{"compound": "Ge9Si", "space_group": "R3m", "system": "+1% uniaxial strain along [11-20]", "method": "LDA", "volume [Å³/atom]": 22.0}